First-principles data

HSE06 predicts that interstitial C near the interface of SiO2 on the polar faces of 4H-SiC (2.1 Å into the amorphous SiO2 from interface 1, the Si face, (0001), of 4H-SiC against SiO2, bonded to 1 O at charge +2, bonded to 1 H + 1 O + 1 Si at charge -1) (remark: one site in one model; a metastable level; its rebonding leaves an atom further out short of a bond; the defect moves or rebonds away from this site; its depth differs with its charge; this method missed its lab check) has a transition level above valence band of 4H-SiC (+2/+1) of 1.53 eV, a transition level below conduction band of 4H-SiC (+2/+1) of 1.60 eV, a transition level above valence band of amorphous SiO2 (+2/+1) of 3.80 eV and a transition level below conduction band of amorphous SiO2 (+2/+1) of 3.67 eV.